First-principles data

Task: estimate the r2SCAN result for U₂SbAs₃ in P4̄m2, #115.
Answer: total magnetic moment per atom 0.00 μB per atom

Q: What does r2SCAN give for ErTcSi in Pnma, #62 (remark: 4f moments left out)?
A: The total magnetic moment per atom is 0.00 μB per atom.

Task: estimate the r2SCAN result for MgMo2O7 in P21.
Answer: total magnetic moment per atom 0.00 μB per atom

Task: estimate the r2SCAN+rVV10 result for wurtzite BeTe in P63mc.
Answer: total magnetic moment per atom 0.00 μB per atom

Q: What does r2SCAN+rVV10 give for Tl2ZrS3 in P21/m?
A: The total magnetic moment per atom is 0.00 μB per atom.

Q: What does PBE give for CsTa₂Se₄ in P6̄m2, #187?
A: The total magnetic moment per atom is 0.00 μB per atom.

Task: estimate the r2SCAN result for Nb₄VSn₂Si in I4/mcm, #140.
Answer: total magnetic moment per atom 0.00 μB per atom

Task: estimate the r2SCAN result for Na3TbCl6 in P-31c (remark: 4f moments left out).
Answer: total magnetic moment per atom 0.00 μB per atom

Q: What does r2SCAN give for LaZrTa₅W₃ in P4/nmm, #129?
A: The total magnetic moment per atom is 0.00 μB per atom.

Task: estimate the r2SCAN+rVV10 result for Th₃O₂N₂Se in R3̄m, #166.
Answer: total magnetic moment per atom 0.00 μB per atom

Q: What does r2SCAN+rVV10 give for Pb2SCl2 in P-3m1?
A: The total magnetic moment per atom is 0.00 μB per atom.

Q: What does r2SCAN+rVV10 give for KLaPt₄ in F4̄3m, #216?
A: The total magnetic moment per atom is 0.00 μB per atom.

Q: What does r2SCAN give for RhIn₂ in Fddd, #70?
A: The total magnetic moment per atom is 0.00 μB per atom.

Q: What does r2SCAN give for Ac3Mg2NbO9 in P-3c1?
A: The total magnetic moment per atom is 0.00 μB per atom.

Q: What does r2SCAN+rVV10 give for RbICl in I4/mmm?
A: The total magnetic moment per atom is 0.00 μB per atom.

Task: estimate the r2SCAN result for maslovite (BiPtTe).
Answer: total magnetic moment per atom 0.00 μB per atom